AlBP2 (P-6m2); LDA (remark: doubtful: the cell's symmetry or starting geometry may have kept it from a lower structure); near-Fermi-level density of states (DOS, window half-width ≈ 0.4 eV) 0.313 states/eV per atom
TaWMoP₃ (P6̄m2), P6̄m2 configuration, 0% heteroatomic pairs; PBE; near-Fermi-level density of states (DOS, window half-width ≈ 0.4 eV) 0.375 states/eV per atom
LiFe₆Ge₃Si (R3m), -2.4% [0001] uniaxial strain; PBE; near-Fermi-level density of states (DOS, window half-width ≈ 0.4 eV) 0.764 states/eV per atom; spin polarisation in the vicinity of the Fermi level -52.31 %; largest single-site spin moment (m_max) 1.601 Bohr magnetons; strain energy 4.381 meV per atom; tension-positive uniaxial stress -5.197 GPa
TaWCrAsP2 (Cm), on the lattice of TaWMoAsP2; PBE; near-Fermi-level density of states (DOS, window half-width ≈ 0.4 eV) 0.596 states/eV per atom
Zr₂CuSe₄ (Fd3̄m); PBE; near-Fermi-level density of states (DOS, window half-width ≈ 0.4 eV) 0.379 states/eV per atom
Ba₂LaCu₃O₇ (Pmmm), at 7.5 GPa; PBEsol; near-Fermi-level density of states (DOS, window half-width ≈ 0.4 eV) 0.327 states/eV per atom
Mo₂Pt₄NiSi₅ (Pm), -1% [001] uniaxial strain; PBEsol; near-Fermi-level density of states (DOS, window half-width ≈ 0.4 eV) 0.471 states/eV per atom; strain energy 0.953 meV per atom; tension-positive uniaxial stress -1.903 GPa
Mo₃ReS₈ (Pmm2); r2SCAN+rVV10; near-Fermi-level density of states (DOS, window half-width ≈ 0.4 eV) 0.257 states/eV per atom
ZnCo₂Te₄ (Fd3̄m); SCAN; near-Fermi-level density of states (DOS, window half-width ≈ 0.4 eV) 0.290 states/eV per atom
V4W4SnSi3 (P-43m), on the lattice of V4Co4SnSi3; PBE; near-Fermi-level density of states (DOS, window half-width ≈ 0.4 eV) 0.869 states/eV per atom; spin polarisation in the vicinity of the Fermi level 0.90 %; largest single-site spin moment (m_max) 1.036 Bohr magnetons
Zn₃O₄ (Fd3̄m); PBE; near-Fermi-level density of states (DOS, window half-width ≈ 0.4 eV) 0.817 states/eV per atom
Ge₁₁C (P3m1); GFN1-xTB (tight binding); near-Fermi-level density of states (DOS, window half-width ≈ 0.4 eV) 0.140 states/eV per atom
TiW₂NbS₈ (P3m1), biaxial ε_∥ = -1%, (0001) plane; PBE; near-Fermi-level density of states (DOS, window half-width ≈ 0.4 eV) 0.287 states/eV per atom
W₅Ge₃ (P6₃/mcm), +2.25% biaxial strain in (0001), no Poisson relaxation; PBEsol; near-Fermi-level density of states (DOS, window half-width ≈ 0.4 eV) 0.738 states/eV per atom; strain energy 27.07 meV per atom; half-trace of the in-plane stress tensor (compression negative) 11.75 GPa
MoSeTe (Pm); rSCAN; near-Fermi-level density of states (DOS, window half-width ≈ 0.4 eV) 0.304 states/eV per atom
CoCuTe₄ (P2₁/c), biaxial ε_∥ = +3%, (001) plane; r2SCAN; near-Fermi-level density of states (DOS, window half-width ≈ 0.4 eV) 0.372 states/eV per atom
Na₉Sn₄ (Cmcm); optB88-vdW; near-Fermi-level density of states (DOS, window half-width ≈ 0.4 eV) 0.284 states/eV per atom
CaCdCo₅Zn₅ (P3m1); PBEsol; near-Fermi-level density of states (DOS, window half-width ≈ 0.4 eV) 0.912 states/eV per atom; spin polarisation in the vicinity of the Fermi level -55.12 %; largest single-site spin moment (m_max) 1.495 Bohr magnetons
Zr3Si5C4Ge4 (Pm); PBEsol; near-Fermi-level density of states (DOS, window half-width ≈ 0.4 eV) 0.312 states/eV per atom
RbAg4In6 (P-6m2); LDA; near-Fermi-level density of states (DOS, window half-width ≈ 0.4 eV) 0.333 states/eV per atom
FeAl₂O₄ spinel, biaxial ε_∥ = +1.5%, (001) plane; PBEsol (remark: doubtful: the average over energy may be far from the value at the Fermi level itself, and can even change the other way); near-Fermi-level density of states (DOS, window half-width ≈ 0.4 eV) 0.395 states/eV per atom
Pb3C2Ge (P3m1); r2SCAN+rVV10; near-Fermi-level density of states (DOS, window half-width ≈ 0.4 eV) 0.340 states/eV per atom
Pd₉In₂Sn (P3̄m1), at the lattice parameters of Ag₉In₂Sn; PBEsol (remark: doubtful); near-Fermi-level density of states (DOS, window half-width ≈ 0.4 eV) 0.643 states/eV per atom
Ru6Rh7Co (P3m1), +2% biaxial strain in the (0001) plane; PBEsol; near-Fermi-level density of states (DOS, window half-width ≈ 0.4 eV) 1.252 states/eV per atom; spin polarisation in the vicinity of the Fermi level -1.37 %; largest single-site spin moment (m_max) 1.564 Bohr magnetons
Hf₃TaNb₂C₆ (P3̄m1); PBE; near-Fermi-level density of states (DOS, window half-width ≈ 0.4 eV) 0.293 states/eV per atom
β-pyrochlore RbOs₂O₆, biaxial ε_∥ = +1%, (001) plane; WC; near-Fermi-level density of states (DOS, window half-width ≈ 0.4 eV) 0.599 states/eV per atom
Al2Nb (Fddd); LDA; near-Fermi-level density of states (DOS, window half-width ≈ 0.4 eV) 0.567 states/eV per atom
W₅Ge₃Si₇ (Fmm2), +2% [100] uniaxial strain; PBE; near-Fermi-level density of states (DOS, window half-width ≈ 0.4 eV) 0.174 states/eV per atom; strain energy 6.902 meV per atom; tension-positive uniaxial stress 7.752 GPa
NbMo3S7Se (P3m1), at 8 GPa; r2SCAN; near-Fermi-level density of states (DOS, window half-width ≈ 0.4 eV) 0.187 states/eV per atom
Hf₄AlN₃ (P6₃/mmc); PBEsol; near-Fermi-level density of states (DOS, window half-width ≈ 0.4 eV) 0.237 states/eV per atom
V₂WMoSi₈ (Cmm2); r2SCAN; near-Fermi-level density of states (DOS, window half-width ≈ 0.4 eV) 0.304 states/eV per atom
TiCo6Ge6 (P6/mmm), -1.2% biaxial strain in the (11-20) plane; PBEsol; near-Fermi-level density of states (DOS, window half-width ≈ 0.4 eV) 0.751 states/eV per atom; strain energy 5.258 meV per atom; half-trace of the in-plane stress tensor (compression negative) -5.429 GPa